First-principles data

## hydroxyl-covered monoclinic ZrO2(-111) with a bridging OH density of 4.5 × 10¹⁴ cm⁻², P atom (in ClP; bonded to Cl, and to 2 O of the surface) of reacted PCl3 (split into ClP (on O) and 2 × Cl (on Zr)), surface coverage 0.75 nm⁻²
HSE06 ΔSCF on r²SCAN+rVV10 geometries results
remark: not checked against measurements; other products may be lower
P 2p3/2 BE shift from P with 3 bonded Cl neighbors in PCl3 vapor: -2.22 eV